Simulation summary

| formula | space group | case | method | formation energy [eV] |
|---|---|---|---|---|
| Ag4Mg6Y | P-6m2 | neutral magnesium vacancy defect (4-fold site), relative to the pure elements, supercell of 33 atoms | PET-MAD-S 1.6 (machine-learned potential) | 1.07 |